Simulation summary

formula; space group; case; functional; remark; result; experiment
rhombohedral KIO₃; R3m; started as R3; rSCAN; -; theoretical VBM–CBM gap 2.91 eV; KIO3 (P1): optical gap 4.02 eV (single crystal, 298 K, optical absorption edge)
Zr2NbCN2; Cm; Cm order with 44% unlike pairs; GGA-PBEsol; -; "theoretical density 6.980 g cm⁻³; nearest-neighbor distance averaged over all atoms 2.159 Å; a-axis lattice constant 10.59 Å; b 6.045 Å; c-axis length 5.423 Å; lattice angle β of the conventional cell 120.2 °"; -
cubic CoPtAl₂; Fm3̄m; -; EAM (force field); -; volume 13.7 Å^3/atom; -
monoclinic ordered W₀.₅Mo₀.₅Se₁.₇₅Te₀.₂₅; Pm; -; PBE+D3(BJ); -; me* 0.65 m_e; -
tetragonal Ca₂Fe₂OS₂F₂; I4/mmm; -; GGA-PBEsol; -; volume 13.9 Å^3/atom; -
O3-LiCoO₂; -; +3% biaxial strain in the (0001) plane, other dimensions held; GGA-PBE; doubtful; "⟨ε∞⟩ 8.992; static refractive index n(0) averaged over directions 2.999"; -
tetragonal MnO₂; P4₂nm; -1.5% biaxial strain in the (001) plane; r²SCAN; doubtful; theoretical VBM–CBM gap 1.13 eV; unstrained MnO2 (β): band gap 0.26 eV (thermal gap from intrinsic conduction, intrinsic conductivity vs temperature)
trigonal ordered Zn₀.₂₅Cd₀.₂₅Hg₀.₅S₀.₅Te₀.₅; P3m1; +2% biaxial strain in the (0001) plane, other dimensions held; PET-OMat-S (machine-learned potential); -; "strain energy per atom 6.645 meV/atom; average of the two in-plane principal stresses (tension taken as positive) 1.700 GPa"; -